{"formula": "RbAgGeF6", "sg": "P312, No. 149", "xc": "DFT (r2SCAN)", "Ge 4p PDOS per atom integrated over occupied states": 0.7, "occupied Ge 4p band center relative to the valence band maximum [eV]": -5.81, "F 2p PDOS per atom integrated over occupied states": 5.6, "occupied F 2p band center relative to the valence band maximum [eV]": -3.84}
{"formula": "Ca2AgSb2", "sg": "C2/m", "xc": "r²SCAN+rVV10", "(ρλ)_max (worst transport axis) [×10⁻¹⁶ Ω m²]": 367}
{"formula": "Ti4CuGe3", "sg": "I4/mcm", "xc": "DFT (r2SCAN)", "net magnetic moment μ [μB per atom]": 0.23}
{"formula": "Y2ScAg", "sg": "Imm2, No. 44", "xc": "DFT (r2SCAN)", "(ρλ)_max (worst transport axis) [×10⁻¹⁶ Ω m²]": 21.8}
{"formula": "C8H4O4Zn", "sg": "P2_1/c, No. 14", "xc": "r²SCAN+rVV10", "hole DOS mass mdh [m0]": 10, "effective density of states in the valence band at 300 K [per cm³]": 8e+20, "splitting of the top two valence bands [eV]": 0.00}
{"formula": "Rb2LiVCl6", "sg": "C2/m, No. 12", "xc": "r²SCAN+U+rVV10", "electron density-of-states effective mass [m0]": 18, "effective density of states at the conduction band edge at 300 K [per cm³]": 2e+21, "energy offset of the next same-spin conduction band [eV]": 1.17, "hole effective mass mp* [m0]": 22, "hole DOS mass mdh [m0]": 13, "effective density of states in the valence band at 300 K [per cm³]": 1.1e+21}
{"formula": "Ba3Sr2Al5Sn", "sg": "P-6m2", "xc": "DFT (r2SCAN)", "Sn 5p PDOS per atom integrated over occupied states": 4.1, "occupied Sn 5p band center relative to the Fermi level [eV]": -0.93}
{"formula": "Ca3Mg2Zn2", "sg": "C2/m", "xc": "DFT (r2SCAN)", "Fermi-level DOS projected onto Ca 3d orbitals (per eV per Ca atom)": 0.73, "Fermi-level DOS projected onto Zn 3d orbitals (per eV per Zn atom)": 0.006}
{"formula": "TiMoFe4", "sg": "F-43m, No. 216", "xc": "DFT (r2SCAN)", "remark": "metallic, and in good metals electrons carry most of the heat", "bulk/shear modulus ratio": 1.69, "longitudinal sound velocity [km s⁻¹]": 6.14, "transverse sound velocity [km s⁻¹]": 3.53, "Debye-averaged speed of sound [km s⁻¹]": 3.92, "Debye temperature (ΘD) [K]": 495, "theoretical minimum κL [W/m-K]": 1.3}
{"formula": "NaLiCO3", "sg": "P1, No. 1", "xc": "DFT (r2SCAN)", "effective mass of electrons [m0]": 0.78}
{"formula": "DyAl2Si2", "sg": "P-3m1", "xc": "DFT (r2SCAN)", "Fermi-level DOS projected onto Dy 5d orbitals (per eV per Dy atom)": 0.68, "Fermi-level DOS projected onto Al 3p orbitals (per eV per Al atom)": 0.13, "Fermi-level DOS projected onto Si 3p orbitals (per eV per Si atom)": 0.10}
{"formula": "Sr3In3Sn8", "sg": "Immm", "xc": "DFT (r2SCAN)", "calculated Eg (with SOC) [eV]": 0.00}
{"formula": "MnFe2Ru", "sg": "I4/mmm", "xc": "DFT (r2SCAN)", "shear modulus G [GPa]": 69.8, "E [GPa]": 182, "Poisson's ratio (μ)": 0.31, "theoretical density [g/cm³]": 8.69, "bulk modulus B [GPa]": 156, "universal anisotropy index (5G_V/GR + KV/KR − 6)": 3.2}
{"formula": "BaMg13", "sg": "Fm-3c", "xc": "DFT (r2SCAN)", "average QTAIM atomic volume of Ba [Å³]": 34.3, "average QTAIM atomic volume of Mg [Å³]": 25.4}
{"formula": "La8RuIrPd2", "sg": "P2/m, No. 10", "xc": "DFT (r2SCAN)", "DOS(EF) [per eV per atom]": 0.83}
{"formula": "LaAgSn2", "sg": "P4/nmm, No. 129", "case": "Sn-119 Moessbauer spectrometry", "xc": "DFT (r2SCAN)", "average Mössbauer isomer shift (IS) referenced to CaSnO3 or SnO2 [mm/s]": 2.23}
{"formula": "Pd16Se7", "sg": "I-43m, No. 217", "xc": "DFT (r2SCAN)", "spectral reflectance R(λ) at 450 nm [%]": 40, "spectral reflectance R(λ) at 550 nm [%]": 46, "spectral reflectance R(λ) at 633 nm [%]": 50, "spectral reflectance R(λ) at 650 nm [%]": 51}
{"formula": "YO", "sg": "Pmmn, No. 59", "xc": "r²SCAN shifted to the HSE06 gap", "calculated offset of the absorption onset above the band gap [eV]": 0.43, "photon energy hν at the 10 per micron onset of direct absorption [eV]": 1.15, "absorption coefficient at 589 nm from direct transitions [per μm]": 38, "ideal solar cell efficiency η (thickness L = 0.5 μm, direct absorption) [%]": 10.8}
{"formula": "EuRuGe", "sg": "P4/nmm, No. 129", "xc": "hybrid DFT (HSE06)", "calculated band gap Eg [eV]": 0.00}
{"formula": "EuAuIn", "sg": "Pnma, No. 62", "xc": "DFT (r2SCAN)", "average partial charge on europium by Bader partitioning [e]": 1.32, "average partial charge on gold by Bader partitioning [e]": -1.37, "average partial charge on indium by Bader partitioning [e]": 0.06}
{"formula": "Tl3Pu2SbSe6", "sg": "C2/m, No. 12", "xc": "r²SCAN+rVV10", "effective electron mass at 10° to the a direction [m0]": 3.5, "electron effective mass in a direction tilted 10 degrees from the perpendicular to the ab plane [m0]": 11, "me*[010] [m0]": 16}
{"formula": "Ba5Al5Sb", "sg": "P-6m2, No. 187", "xc": "DFT (r2SCAN)", "bulk modulus K [GPa]": 32}
{"formula": "V2WCr", "sg": "Immm, No. 71", "xc": "DFT (r2SCAN)", "ΔHf [eV atom⁻¹]": 0.01}
{"formula": "CaAuZnGa2", "sg": "Imm2", "xc": "DFT (r2SCAN)", "bulk modulus K [GPa]": 75}